DFT results

We ran r²SCAN on H_i in a-Ga-Zn-O (Ga:Zn = 2:1) (q = -1, d(H–Ga) = 1.67 Å, d(H–Zn) = 1.75 Å, d_min(H···O) = 2.42 Å) (remark: a learned potential made the glass; this method's wavenumbers just missed their lab check) and found that its highest harmonic vibrational frequency of H is 1773 1/cm and its Bader charge on H is -0.50 e.
When the SrNbO₃(001)/wz-AlN(0001)/SrNbO₃(001) heterostructure in short circuit with NbO₂ electrode termination at both interfaces (8 cation planes thick, cubic perovskite SrNbO3 strained to fit the film, abrupt single-domain model, planes counted from the interface that the polarization points away from) is calculated with r2SCAN+rVV10 (remark: not checked against measurements; the electrode is strained by up to 5.7%; an electrode reconstructed), the cation–anion polar displacement along the film normal in cation plane 1 is 0.59 Å, the cation–anion polar displacement along the film normal in cation plane 2 is 0.57 Å, the cation–anion polar displacement along the film normal in cation plane 3 is 0.58 Å, the cation–anion polar displacement along the film normal in cation plane 4 is 0.58 Å, the cation–anion polar displacement along the film normal in cation plane 5 is 0.58 Å and the cation–anion polar displacement along the film normal in cation plane 6 is 0.58 Å.
We ran r²SCAN on an O atom (bonded to 2 In and 1 Ga; 2.73 Å from the defect) at interstitial H (charge -1; as H on metal; nearest metals In at 2.0 Å, In at 2.0 Å, In at 2.5 Å, In at 3.0 Å and Zn at 3.1 Å) in a-In–Ga–Zn–O with cation ratio In:Ga:Zn = 10:1:1 (remark: such values missed their lab check; a learned potential made the glass; usually not the lowest form at this charge) and found that its nuclear quadrupole coupling constant C_Q of ¹⁷O is 4.75 MHz and its quadrupolar asymmetry is 0.55.
We ran r2SCAN on HSE06 geometries on magnesium on the silicon site in α-quartz SiO₂ (charge -1, spin 1/2, about C1 symmetry, nucleus: Si with 4 O at 1.60 to 1.65 Å, 1.65 Å from the atom with the most spin) (remark: HSE06, which gave the structure, may spread the hole too far) and found that its site spin magnetisation (Voronoi-cell integration) is -0.006 electrons.